First-principles data

MS1 gives an atomically thin sheet of NaH3O2 (Pbca, No. 61) (2 layers) (remark: doubtful) a hole mass (harmonic mean over directions) of 6.955 m_e.

HSE06+D3(BJ) predicts that Sb6S4Te5 (Cm) (remark: doubtful: the result may have an error that comes from the set-up or the analysis) has a hole mass (harmonic mean over directions) of 0.239 m_e.